Computed values

monoclinic In₄Ag₂Au (C2/m, #12); PBEsol; electronic density of states near the Fermi level (within about 0.2 eV) 0.394 states/eV per atom
rhombohedral PtPd₂CoTe₆ (R3̄, #148), under 2 GPa; HSE12s (remark: doubtful); electronic density of states near the Fermi level (within about 0.2 eV) 0.330 states/eV per atom
hexagonal CN (P6̄m2, #187); vdW-DF-cx; electronic density of states near the Fermi level (within about 0.2 eV) 0.170 states/eV per atom; ⟨v_F⟩ 12.15 10⁵ m/s
rhombohedral Mo₂TaTiO₆ (R3, #146); LDA; electronic density of states near the Fermi level (within about 0.2 eV) 0.724 states/eV per atom